r²SCAN gives Y8GaAl2 (space group C2/m) a minimum Y–Ga interatomic distance of 2.98 Å and a minimum Y–Al interatomic distance of 3.09 Å.

r²SCAN+rVV10 gives Ca4Bi2Sb (space group I-42d) an unscreened free-electron (Drude) plasma energy of 1.88 eV, a minimum Drude plasma frequency over polarization directions of 1.80 eV, a lowest bulk plasmon energy of 12.79 eV, a solar-weighted absorptance of an optically thick sample of 66 %, a visible transmittance T_vis at a film thickness of 10 nm of 47 % and a bandwidth of hyperbolic dispersion of 0.00 eV.

r²SCAN gives Ca2Pd4Ga3Ge (space group P-4m2) an unscreened free-electron (Drude) plasma energy of 4.66 eV, a minimum Drude plasma frequency over polarization directions of 3.81 eV, a lowest bulk plasmon energy of 12.88 eV, a localized surface plasmon resonance quality factor −ε_1/ε_2 at 633 nm of 1.3, a solar-weighted absorptance of an optically thick sample of 28 % and a visible transmittance T_vis at a film thickness of 10 nm of 38 %.

r²SCAN predicts that Sr3Ga2ZrO8 (space group P-3m1) has a heat of formation of -2.87 eV/atom.